Formula	System	Functional	Remark	Result
H2O on Si-terminated tetragonal MoSi2(112) with 7.3 preadsorbed O atoms per nm²	periodic surface cell of 1.24 square nanometres	rev-vdW-DF2	the surface itself rearranges; the layer rearranges into a lower form than its reference; the layer has a lower arrangement that the search missed; may include a further rebuilding of the surface	minimum adsorbate–surface O–Si distance 1.91 angstrom; longest O-H bond length in the adsorbate 1.06 angstrom
iPrOH adsorbed on bare NiSi(010), in the setting Pnma, whose b is the shortest axis	intact molecule, surface coverage 0.89 nm^-2	vdW-DF2	the thin slab distorts; the surface is metastable, as it has a lower form	shortest O-Si bond length between adsorbate and surface 1.96 angstrom
O3 on amorphous Si3N4 bearing NH2 and NH at 4.3 and 4.3 per nm², respectively	intact molecule, surface coverage 0.86 nm^-2	r2SCAN+rVV10	one small patch, and a learned potential made the glass; the surface is metastable, as it has a lower form; at best metastable, as a reacted form is lower in r2SCAN+rVV10	shortest O-Si bond length between adsorbate and surface 1.79 angstrom; shortest O-N bond length between adsorbate and surface 1.43 angstrom; largest change in oxygen-oxygen bond length on adsorption 0.272 angstrom
O2 adsorbed on Si-terminated ZrSi2(021) (axes c < a < b)	-	rev-vdW-DF2	some starts fell apart, so it may be short-lived	minimum adsorbate–surface O–Si distance 1.70 angstrom; minimum adsorbate–surface O–Zr distance 2.03 angstrom; O-O bond length of the adsorbed species 1.46 angstrom
SiIOC(CH3)(CHC(CH3)(O)) adsorbed on Si-terminated IrSi(011) (axes b < a < c)	-	rev-vdW-DF2	-	minimum adsorbate–surface O–Si distance 1.69 angstrom; minimum adsorbate–surface C–Si distance 1.97 angstrom; minimum adsorbate–surface Si–Ir distance 2.32 angstrom; minimum adsorbate–surface I–Si distance 2.97 angstrom; maximum C–C bond distance in the adsorbate 1.52 angstrom; longest C-O bond length in the adsorbate 1.46 angstrom
CH3O on Si-terminated C54-TiSi2(111)	-	rev-vdW-DF2	-	minimum adsorbate–surface O–Si distance 1.72 angstrom; minimum adsorbate–surface O–Ti distance 2.22 angstrom; length of the C–H bond in the adsorbed state 1.10 angstrom; length of the C–O bond in the adsorbed state 1.45 angstrom
atomic O adsorbed on Ru/Si-terminated CsCl-type RuSi(110)	-	rev-vdW-DF2	-	minimum adsorbate–surface O–Si distance 1.66 angstrom; minimum adsorbate–surface O–Ru distance 2.16 angstrom
adsorbed O2 on the Si0.5Ge0.5(100)-2×1 surface with singly H-terminated dimers (one H per dimer atom)	intact molecule, surface coverage 0.82 nm^-2	r2SCAN+rVV10	one random arrangement of the alloy; at best metastable, as a reacted form is lower in r2SCAN+rVV10; a bond of the surface opens	shortest O-Si bond length between adsorbate and surface 1.70 angstrom; largest change in oxygen-oxygen bond length on adsorption 0.304 angstrom
atomic O adsorbed on Si-terminated MnP-type RhSi(011) (axes b < a < c)	-	rev-vdW-DF2	-	minimum adsorbate–surface O–Si distance 1.60 angstrom; minimum adsorbate–surface O–Rh distance 2.31 angstrom
SiIOC(CH3)(CHC(CH3)(O))/NiSi2(111) (Si-terminated)	-	rev-vdW-DF2	-	minimum adsorbate–surface O–Si distance 1.70 angstrom; minimum adsorbate–surface C–Si distance 2.02 angstrom; minimum adsorbate–surface Si–Ni distance 2.37 angstrom; shortest bond from adsorbate Si to surface Si 2.39 angstrom; maximum C–C bond distance in the adsorbate 1.53 angstrom; longest C-O bond length in the adsorbate 1.45 angstrom
H2O adsorbed on the SiCl-precovered Si-terminated CoSi2(111) surface (5.4 SiCl/nm²)	periodic surface cell of 1.12 square nanometres	rev-vdW-DF2	-	minimum adsorbate–surface O–Si distance 2.01 angstrom; longest O-H bond length in the adsorbate 1.00 angstrom
EtOH adsorbed on dried amorphous SiO2, with strained, exposed Si and 1.4 free OH per nm²	intact molecule, surface coverage 0.69 nm^-2	r2SCAN+rVV10	one small patch, and a learned potential made the glass; the surface is metastable, as it has a lower form	shortest O-Si bond length between adsorbate and surface 1.83 angstrom; largest change in d(C–O) from the free to the adsorbed molecule 0.050 angstrom; largest change in d(C–H) from the free to the adsorbed molecule -0.012 angstrom; largest change in d(O–H) from the free to the adsorbed molecule 0.011 angstrom
CH3O adsorbed on Si-terminated NbSi2(10-12)	-	rev-vdW-DF2	-	minimum adsorbate–surface O–Si distance 1.73 angstrom; minimum adsorbate–surface O–Nb distance 2.24 angstrom; length of the C–H bond in the adsorbed state 1.10 angstrom; length of the C–O bond in the adsorbed state 1.44 angstrom
atomic O adsorbed on 4H-SiC(000-1), with one H on each top C atom	coverage of 1.02 nm⁻²	r2SCAN+rVV10	at best metastable, as a reacted form is lower in r2SCAN+rVV10; a bond of the surface opens	shortest O-Si bond length between adsorbate and surface 1.65 angstrom; shortest O-C bond length between adsorbate and surface 1.41 angstrom
SiOC(CH3)(CHC(CH3)(O)) adsorbed on Si-terminated PtSi(011) (axes b < a < c)	-	rev-vdW-DF2	-	minimum adsorbate–surface O–Si distance 1.67 angstrom; minimum adsorbate–surface C–Si distance 2.00 angstrom; minimum adsorbate–surface Si–Pt distance 2.40 angstrom; shortest bond from adsorbate Si to surface Si 2.57 angstrom; maximum C–C bond distance in the adsorbate 1.53 angstrom; longest C-O bond length in the adsorbate 1.47 angstrom
atomic O adsorbed on Ni-terminated δ-Ni2Si(100) (axes b < a < c)	-	rev-vdW-DF2	-	minimum adsorbate–surface O–Si distance 1.63 angstrom; minimum adsorbate–surface O–Ni distance 1.86 angstrom
atomic oxygen on the cobalt/silicon-terminated (100) face of CoSi precovered with silicon at 13.7 atoms/nm²	periodic surface cell of 1.17 square nanometres	rev-vdW-DF2	-	minimum adsorbate–surface O–Si distance 1.68 angstrom
adsorbed SiO on Si-terminated Mo3Si(110)	-	rev-vdW-DF2	-	minimum adsorbate–surface O–Si distance 1.76 angstrom; minimum adsorbate–surface Si–Mo distance 2.38 angstrom; shortest bond from adsorbate Si to surface Si 2.55 angstrom; length of the O–Si bond in the adsorbed state 1.66 angstrom
adsorbed SiI2OCH3 on Si-terminated TaSi2(10-12)	-	rev-vdW-DF2	-	minimum adsorbate–surface O–Si distance 1.88 angstrom; minimum adsorbate–surface Si–Ta distance 2.54 angstrom; shortest bond from adsorbate Si to surface Si 2.79 angstrom; minimum adsorbate–surface I–Ta distance 3.18 angstrom; length of the C–H bond in the adsorbed state 1.10 angstrom; length of the C–O bond in the adsorbed state 1.46 angstrom